Computed values

Ba2Co2As2N (P-1)
functional: r2SCAN meta-GGA
elastic constant C44: 31.0 GPa
elastic constant C55: 31.8 GPa
elastic constant C66: 32.4 GPa
elastic constant C14: -9.8 GPa
elastic constant C15: 0.6 GPa
elastic constant C16: -8.4 GPa

FeHC5O4 (C2/m)
functional: r2SCAN meta-GGA
elastic constant C44: 49.9 GPa
elastic constant C55: 23.9 GPa
elastic constant C66: 11.7 GPa
elastic constant C15: 2.5 GPa
elastic constant C25: 12.5 GPa
elastic constant C35: 19.7 GPa

C10H4N2S4 (P21/c)
functional: r2SCAN+rVV10
elastic constant C44: 9.0 GPa
elastic constant C55: 3.6 GPa
elastic constant C66: 7.3 GPa
elastic constant C15: 0.5 GPa
elastic constant C25: 0.3 GPa
elastic constant C35: -0.6 GPa

NpSe2Cl2 (C2/m)
functional: r2SCAN+rVV10
elastic constant C46: -0.9 GPa

ZrZn8 (I4/mmm)
functional: r2SCAN meta-GGA
remark: elastically unstable
elastic constant C11: 76.6 GPa
elastic constant C12: 144 GPa
elastic constant C13: 74.5 GPa
elastic constant C33: 153 GPa
elastic constant C44: 52.3 GPa
elastic constant C66: 37.7 GPa

BaIrZnGa2 (P4/mmm)
functional: r2SCAN meta-GGA
elastic constant C11: 223 GPa
elastic constant C12: 23.0 GPa
elastic constant C13: 16.9 GPa
elastic constant C33: 199 GPa
elastic constant C44: 22.9 GPa
elastic constant C66: 25.1 GPa

Ti4NbB6 (Cmmm)
functional: r2SCAN meta-GGA
elastic constant C11: 580 GPa
elastic constant C12: 69.6 GPa
elastic constant C13: 109 GPa
elastic constant C22: 489 GPa
elastic constant C23: 130 GPa
elastic constant C33: 441 GPa

Y3VO5(OH)3 (P2_1/m)
functional: r2SCAN+U
elastic constant C46: 7.8 GPa